Simulation summary

At the LAK on r2SCAN geometries level, a Ga atom (with a share of the trapped electrons; neighbours O at 1.85, 1.88 and 1.90 Å; nearest metal In at 2.64 Å; 1.59 Å from the defect) at an O vacancy (charge 0; the missing O was bonded to 1 In, 1 Ga and 1 Zn; nearest metals In at 1.4 Å, Ga at 1.6 Å, Zn at 2.3 Å, Zn at 2.8 Å and Zn at 3.0 Å) in InGaZnO4 in the amorphous state (remark: such values missed their lab check; a learned potential made the glass; the sign means little, as η is near 1) shows a quadrupole coupling C_Q of ⁷¹Ga of -16.4 MHz and a field-gradient asymmetry η of 0.81.

According to LAK on r2SCAN geometries, a Ga atom (bonded to 5 O; 4.00 Å from the defect) at interstitial H (charge -1; as H on metal; nearest metals Ga at 1.6 Å, Ga at 2.5 Å, Ga at 2.6 Å, Ga at 2.8 Å and Ga at 3.7 Å) in Ga2O3 in the amorphous state (remark: such values missed their lab check; a learned potential made the glass; usually not the lowest form at this charge; includes a lasting rearrangement of the glass) has a quadrupole coupling C_Q of ⁷¹Ga of 18.4 MHz.